- Si-H bond breaking by aqueous OH⁻ etchant on silicon (SiH(SiH3)2-H cluster model), 3 additional explicit water molecules, 1 M etchant, associative mechanism: LC-ωPBE-D3(BJ)/SMD//B3LYP-D4 (remark: this method missed its lab check) complexation free energy at 25 °C (reactant complex minus separated reactants) 30.5 kJ/mol, first transition-state free energy referenced to the reactants at infinite separation (silicon–oxygen bond formation, 25 °C) 52.9 kJ/mol, ΔG of the first intermediate (adduct) vs. separated reactants at 25 °C 43.8 kJ/mol, Gibbs free energy of TS2 (Si–H bond cleavage) relative to the separated reactants at 25 °C 73.6 kJ/mol, free energy of intermediate 2, with the bond cleaved and a new group on the centre, relative to the isolated reactants at 25 °C 65.9 kJ/mol, free energy of the product complex with respect to the isolated reactants at 25 °C -52.3 kJ/mol